Relaxed structures from a DFT study of the gas-phase ligand exchange Si(CH3)3(N(CH3)2) + SiCl(CH3)3 → SiCl(CH3)2(N(CH3)2) + Si(CH3)4

They can include metastable forms and fragments. Learned potentials proposed many of the starting structures.

An intermediate (8 C, 1 Cl, 24 H, 1 N and 2 Si atoms, singlet), relaxed in ωB97X-D3(BJ):
36
pbc="F F F"
C 1.574 -2.197 1.803
H 2.238 -1.412 2.192
H 1.894 -2.436 0.767
H 1.734 -3.102 2.413
N 0.186 -1.777 1.872
C -0.729 -2.816 1.438
H -0.594 -3.728 2.046
H -1.772 -2.491 1.557
H -0.576 -3.102 0.376
Si -0.227 -0.117 1.655
C -2.012 0.14 2.075
H -2.218 1.218 2.119
H -2.685 -0.297 1.322
H -2.234 -0.321 3.05
C 0.999 0.951 2.54
H 1.983 0.956 2.046
H 0.628 1.985 2.554
H 1.131 0.589 3.572
C 0 0.168 -0.31
H -0.358 1.298 0.037
H 1.047 -0.176 -0.289
H -0.701 -0.644 -0.561
C -1.633 1.485 -2.601
H -1.611 1.855 -3.639
H -1.993 2.288 -1.942
H -2.342 0.643 -2.56
Si 0.071 0.95 -2.098
C 0.626 -0.488 -3.163
H 0.704 -0.166 -4.214
H 1.615 -0.866 -2.857
H -0.089 -1.326 -3.124
C 1.355 2.289 -2.128
H 1.456 2.679 -3.155
H 2.339 1.903 -1.818
H 1.067 3.113 -1.46
Cl -0.874 2.953 0.485
